{"compound": "Sn-substituted rutile TiO2 (1 Sn_Ti per 8-f.u. cell)", "system": "(110) thin film strained to match RuO2 in plane, space group C2/m, a ≤ b in the ideal rutile setting", "method": "PBEsol on r2SCAN+rVV10 geometries", "remark": "not checked against measurements", "mean Born effective charge of O along a [e]": -3.01, "mean Born effective charge of O along b [e]": -3.01, "mean Born effective charge of O along c [e]": -3.50}
{"compound": "rutile TiO2/ZrO2 (001) superlattice", "system": "5 and 1 cation planes in turn, stress-free, space group Cmcm, the ideal rutile cell's axes a ≤ b", "method": "PBEsol on r2SCAN+rVV10 geometries", "remark": "not checked against measurements; the rutile cell can't hold a distortion that may lower it", "mean Born effective charge of O along a [e]": -2.99, "mean Born effective charge of O along b [e]": -2.99, "mean Born effective charge of O along c [e]": -3.63}
{"compound": "perovskite-structured BiAlO3", "system": "stress-free R3c crystal, a ≤ b ≤ c along the pseudocubic cell edges", "method": "PBEsol on r2SCAN+rVV10 geometries", "remark": "not checked against measurements", "mean Born effective charge of O along a [e]": -2.66, "mean Born effective charge of O along b [e]": -2.66, "mean Born effective charge of O along c [e]": -2.66}
{"compound": "Ga/Ta-substituted SrTiO3 in the perovskite structure (1 Ti-site Ga and 1 Ti-site Ta per 8 f.u.)", "system": "lowest arrangement found, stress-free, space group R3, pseudocubic axes a ≤ b ≤ c", "method": "PBEsol on r2SCAN+rVV10 geometries", "remark": "not checked against measurements", "mean Born effective charge of O along a [e]": -3.07, "mean Born effective charge of O along b [e]": -3.07, "mean Born effective charge of O along c [e]": -3.07}
{"compound": "rutile-phase TiO2 containing 2 Sc in place of Ti and 1 vacant O site per 8 formula units", "system": "epitaxial (110) film at +2% biaxial strain, lowest in energy of the configurations tested, Imm2, referred to ideal rutile axes, a ≤ b", "method": "PBEsol on r2SCAN+rVV10 geometries", "remark": "not checked against measurements; for one orientation of the dopants", "mean Born effective charge of O along a [e]": -2.74, "mean Born effective charge of O along b [e]": -2.74, "mean Born effective charge of O along c [e]": -3.16}
{"compound": "rutile cell of 8 TiO2 formula units with 1 Ti replaced with Ga and 1 Li inserted interstitially", "system": "lowest-energy configuration found, zero stress, space group P-1, axes of the ideal rutile cell with a ≤ b", "method": "PBEsol on r2SCAN+rVV10 geometries", "remark": "not checked against measurements", "mean Born effective charge of O along a [e]": -2.70, "mean Born effective charge of O along b [e]": -2.91, "mean Born effective charge of O along c [e]": -3.42, "mean Born effective charge of Li along a [e]": 0.82, "mean Born effective charge of Li along b [e]": 1.00, "mean Born effective charge of Li along c [e]": 0.94}
{"compound": "rutile TiO2 with 4 Al for Ti and 4 Ta for Ti in 8 formula units", "system": "lowest arrangement found, stress-free, space group P-421m, the ideal rutile cell's axes a ≤ b", "method": "PBEsol on r2SCAN+rVV10 geometries", "remark": "not checked against measurements", "mean Born effective charge of O along a [e]": -2.47, "mean Born effective charge of O along b [e]": -2.47, "mean Born effective charge of O along c [e]": -2.61}
{"compound": "rutile TiO2 with 1 Sn for Ti in 8 formula units", "system": "(101) film clamped to the lattice of SnO2, space group P1, the ideal rutile cell's axes", "method": "PBEsol on r2SCAN+rVV10 geometries", "remark": "not checked against measurements; for one orientation of the dopants", "mean Born effective charge of O along a [e]": -2.64, "mean Born effective charge of O along b [e]": -2.63, "mean Born effective charge of O along c [e]": -3.48}
{"compound": "Ba2HfO4 (Ruddlesden-Popper)", "system": "(001)-oriented film under -2% biaxial strain, space group I4/mmm, axes of the ideal Ruddlesden-Popper cell with a ≤ b", "method": "PBEsol on r2SCAN+rVV10 geometries", "remark": "not checked against measurements", "mean Born effective charge of O along a [e]": -2.77, "mean Born effective charge of O along b [e]": -2.77, "mean Born effective charge of O along c [e]": -2.68}
{"compound": "(Gd, F) co-doped anatase TiO2 (1 Gd_Ti + 1 F_O in 8 f.u.)", "system": "lowest-energy configuration found, zero stress, space group Cm, ideal anatase axes with a ≤ b", "method": "PBEsol on r2SCAN+rVV10 geometries", "remark": "not checked against measurements", "mean Born effective charge of O along a [e]": -2.81, "mean Born effective charge of O along b [e]": -3.23, "mean Born effective charge of O along c [e]": -2.81, "mean Born effective charge of F along a [e]": -3.55, "mean Born effective charge of F along b [e]": -0.88, "mean Born effective charge of F along c [e]": -0.88}
{"compound": "Ge-substituted rutile TiO2 (3 Ge_Ti per 8-f.u. cell)", "system": "one quasi-random cell, stress-free, space group C2/m, the ideal rutile cell's axes a ≤ b", "method": "PBEsol on r2SCAN+rVV10 geometries", "remark": "not checked against measurements", "mean Born effective charge of O along a [e]": -2.68, "mean Born effective charge of O along b [e]": -2.68, "mean Born effective charge of O along c [e]": -3.11}
{"compound": "rutile TiO2 with 1 Zn for Ti and 1 O vacancy in 8 formula units", "system": "lowest arrangement found, stress-free, space group Cm, the ideal rutile cell's axes a ≤ b", "method": "PBEsol on r2SCAN+rVV10 geometries", "remark": "not checked against measurements", "mean Born effective charge of O along a [e]": -2.76, "mean Born effective charge of O along b [e]": -2.76, "mean Born effective charge of O along c [e]": -3.19}
{"compound": "a (001) superlattice of rutile TiO2 and SiO2", "system": "5 and 1 cation planes in turn, stress-free, space group C2/m, the ideal rutile cell's axes a ≤ b", "method": "PBEsol on r2SCAN+rVV10 geometries", "remark": "not checked against measurements", "mean Born effective charge of O along a [e]": -2.82, "mean Born effective charge of O along b [e]": -2.82, "mean Born effective charge of O along c [e]": -3.40}
{"compound": "SrTiO3 in the perovskite structure with 1 La and 1 Al substituting for Sr and Ti, respectively, per 8 f.u.", "system": "P1, one SQS, σij = 0, pseudocubic frame with a ≤ b ≤ c", "method": "PBEsol on r2SCAN+rVV10 geometries", "remark": "not checked against measurements", "mean Born effective charge of O along a [e]": -3.08, "mean Born effective charge of O along b [e]": -3.11, "mean Born effective charge of O along c [e]": -3.11}
{"compound": "rutile TiO2/SnO2 (100) superlattice", "system": "1 and 1 cation planes in turn, stress-free, space group Cmm2, the ideal rutile cell's axes", "method": "PBEsol on r2SCAN+rVV10 geometries", "remark": "not checked against measurements", "mean Born effective charge of O along a [e]": -2.50, "mean Born effective charge of O along b [e]": -2.50, "mean Born effective charge of O along c [e]": -2.86}
{"compound": "Sr4Ti3O10 (Ruddlesden-Popper)", "system": "(001) film clamped to the lattice of SrVO3, space group Cmce, the ideal Ruddlesden-Popper cell's axes a ≤ b", "method": "PBEsol on r2SCAN+rVV10 geometries", "remark": "not checked against measurements", "mean Born effective charge of O along a [e]": -3.18, "mean Born effective charge of O along b [e]": -3.18, "mean Born effective charge of O along c [e]": -2.85}
{"compound": "(110)-oriented rock-salt MgO/BeO superlattice", "system": "3 and 1 cation planes in turn, stress-free, space group Pm, pseudocubic axes a ≤ b", "method": "PBEsol on r2SCAN+rVV10 geometries", "remark": "not checked against measurements", "mean Born effective charge of O along a [e]": -1.94, "mean Born effective charge of O along b [e]": -1.94, "mean Born effective charge of O along c [e]": -1.92}
{"compound": "anatase-type TiO2–SiO2 superlattice with (001) stacking", "system": "cation planes per layer: 2 and 2 alternating, stress: 0, space group: P21/m, axes: ideal anatase cell, a ≤ b", "method": "PBEsol on r2SCAN+rVV10 geometries", "remark": "not checked against measurements", "mean Born effective charge of O along a [e]": -2.43, "mean Born effective charge of O along b [e]": -2.32, "mean Born effective charge of O along c [e]": -2.10}
{"compound": "Sn-substituted rutile TiO2 (1 Sn_Ti per 8-f.u. cell)", "system": "stress-free, space group C2/m, the ideal rutile cell's axes a ≤ b", "method": "PBEsol on r2SCAN+rVV10 geometries", "remark": "not checked against measurements", "mean Born effective charge of O along a [e]": -2.95, "mean Born effective charge of O along b [e]": -2.95, "mean Born effective charge of O along c [e]": -3.56}
{"compound": "Zr-doped anatase TiO2 (4 Zr replacing Ti per 8 f.u.)", "system": "space group P21, single quasi-random configuration, relaxed stress-free cell, referred to ideal anatase axes with a ≤ b", "method": "PBEsol on r2SCAN+rVV10 geometries", "remark": "not checked against measurements", "mean Born effective charge of O along a [e]": -2.95, "mean Born effective charge of O along b [e]": -2.95, "mean Born effective charge of O along c [e]": -2.65}
{"compound": "Sr5Ti4O13 (Ruddlesden-Popper)", "system": "(001) film at +0.5% biaxial strain, space group Ccc2, the ideal Ruddlesden-Popper cell's axes a ≤ b", "method": "PBEsol on r2SCAN+rVV10 geometries", "remark": "not checked against measurements; its symmetry isn't settled", "mean Born effective charge of O along a [e]": -3.13, "mean Born effective charge of O along b [e]": -3.13, "mean Born effective charge of O along c [e]": -3.01}
{"compound": "CaTiO3 in the perovskite structure with 1 La and 1 Al substituting for Ca and Ti, respectively, per 8 f.u.", "system": "P1, one SQS, σij = 0, pseudocubic frame with a ≤ b ≤ c", "method": "PBEsol on r2SCAN+rVV10 geometries", "remark": "not checked against measurements", "mean Born effective charge of O along a [e]": -2.99, "mean Born effective charge of O along b [e]": -3.01, "mean Born effective charge of O along c [e]": -3.00}
{"compound": "rutile TiO2/GeO2 (001) superlattice", "system": "1 and 1 cation planes in turn, stress-free, space group Cmmm, the ideal rutile cell's axes a ≤ b", "method": "PBEsol on r2SCAN+rVV10 geometries", "remark": "not checked against measurements", "mean Born effective charge of O along a [e]": -2.50, "mean Born effective charge of O along b [e]": -2.50, "mean Born effective charge of O along c [e]": -3.00}
{"compound": "rutile-phase TiO2 containing 2 Sc in place of Ti and 1 vacant O site per 8 formula units", "system": "lowest arrangement found, (110) film clamped to the lattice of RuO2, space group Imm2, the ideal rutile cell's axes a ≤ b", "method": "PBEsol on r2SCAN+rVV10 geometries", "remark": "not checked against measurements; for one orientation of the dopants", "mean Born effective charge of O along a [e]": -2.67, "mean Born effective charge of O along b [e]": -2.67, "mean Born effective charge of O along c [e]": -3.04}